{"compound": "CuCo3O4", "space_group": "P21/m", "method": "r²SCAN+U", "J_s [T]": 0.00, "energy by which FM order is favored over the best competing order [meV per magnetic atom]": -60}